Calculated properties

Task: estimate the r²SCAN+U result for HfTi2O5 (space group C2/c, monoclinic).
Answer: atomic volume 11.8 Å³ per atom

Q: What does r²SCAN+rVV10 give for GeSb2Se5 (space group P-1, triclinic)?
A: The atomic volume is 30.0 Å³ per atom.

Q: What does DFT-r2SCAN give for Y3CuO5 (space group P21/m, monoclinic) (no spin)?
A: The ΔHf is -3.24 eV atom⁻¹.

Task: estimate the DFT-r2SCAN result for Cs4Mg2CoMn(CN)12 (space group P4/mmm, tetragonal).
Answer: net magnetic moment μ 0.00 μB/atom

Q: What does r²SCAN+rVV10 give for C3Sb4 (space group C2/m, monoclinic)?
A: The calculated Eg is 0.00 eV.

Q: What does DFT-r2SCAN give for spinel MgTi2S4 (space group Fd-3m, cubic)?
A: The calculated Eg is 0.00 eV.

Q: What does r²SCAN+rVV10 give for La3MoAs5 (space group P4212, tetragonal)?
A: The ρ is 6.31 g/cc, the decomposition energy (negative if stable) is 120 meV atom⁻¹, the energy of cohesion is 4.98 eV atom⁻¹ and the electronic density of states at the Fermi level N(EF) is 0.11 per eV per atom.

Q: What does DFT-r2SCAN give for ScNb3Fe3CoAl16 (space group P4mm, tetragonal)?
A: The ρ is 4.58 g/cc, the decomposition energy (negative if stable) is 75 meV atom⁻¹, the energy of cohesion is 4.52 eV atom⁻¹ and the electronic density of states at the Fermi level N(EF) is 0.37 per eV per atom.

Task: estimate the DFT-r2SCAN result for Sc6InGaB2 (space group Fm-3m).
Answer: B0 83 GPa

Task: estimate the r²SCAN+rVV10 result for Ti2AsF (space group R-3m, rhombohedral) (remark: the magnetic order is undecided).
Answer: largest atomic magnetic moment 0.49 μ_B, μ_0M_s 0.00 T, modulus of the electron spin polarization P(EF) 0.00 % and energy change from FM to the most stable non-FM ordering 0.0 meV per magnetic atom

Q: What does DFT-r2SCAN give for LaMo3N5 (space group Pm, monoclinic)?
A: The ΔHf is -0.88 eV atom⁻¹.

Task: estimate the r²SCAN+rVV10 result for GeV3OS4 (space group P-1, triclinic).
Answer: ρ 4.18 g/cc, decomposition energy (negative if stable) 97 meV atom⁻¹, energy of cohesion 5.04 eV atom⁻¹ and electronic density of states at the Fermi level N(EF) 0.20 per eV per atom

Q: What does DFT-r2SCAN give for Fe2PdSn (space group P3m1)?
A: The ρ is 8.80 g/cc, the decomposition energy (negative if stable) is 34 meV atom⁻¹, the energy of cohesion is 4.39 eV atom⁻¹ and the electronic density of states at the Fermi level N(EF) is 0.57 per eV per atom.

Task: estimate the DFT-HSE06 result for MnScO3 (space group Cc, monoclinic).
Answer: calculated Eg^dir 2.72 eV

In experiments on Al2O3 (phase not stated), the band gap is 8.8 eV (direct).
Task: estimate the DFT-HSE06 result for aluminum(III) oxide (space group P61, hexagonal).
Answer: calculated Eg 6.34 eV

Q: What does r²SCAN+U give for Co2Fe6VO8(PO4)3 (space group Pm, monoclinic)?
A: The net magnetic moment μ is 0.06 μB/atom.

Task: estimate the r²SCAN+rVV10 result for Pb2ZrO5 (space group P21/c, monoclinic).
Answer: ρ 8.21 g/cc, decomposition energy (negative if stable) 64 meV atom⁻¹ and energy of cohesion 5.39 eV atom⁻¹

Q: What does DFT-r2SCAN give for Y2FeRuC2 (space group Pmmm)?
A: The ΔHf is -0.28 eV atom⁻¹.

Task: estimate the DFT-r2SCAN result for Ba2CrRuO6 (space group P-6m2, hexagonal).
Answer: largest atomic magnetic moment 2.07 μ_B, μ_0M_s 0.00 T and energy change from FM to the most stable non-FM ordering -299 meV per magnetic atom

Q: What does DFT-r2SCAN give for MgMnGe (space group P4/nmm, tetragonal)?
A: The B0 is 68 GPa.

Task: estimate the DFT-r2SCAN result for La4Fe5Ru (space group C2/m).
Answer: atomic volume 21.4 Å³ per atom

Q: What does DFT-r2SCAN give for the (311) facet of LiCoCr4S8 (space group F-43m, cubic)?
A: The surface formation energy is 0.78 J/m².

Q: What does r²SCAN+U give for Fe7O8 (space group P-1, triclinic)?
A: The B0 is 156 GPa.

Q: What does DFT-r2SCAN give for Cu4MgO3 (space group P21/m, monoclinic)?
A: The atomic volume is 10.4 Å³ per atom.